Computed values

Formula	Space group	Method	Volume [Å³/atom]
Fe3Hf2LiO12V2	#146	r2SCAN+U	11
BaC3Mg2Y2	#139	DFT (r2SCAN)	20
Rh2Se4Sr	#62	r2SCAN+rVV10	21
CoMgMnNi3O7	#12	hybrid DFT (HSE06)	10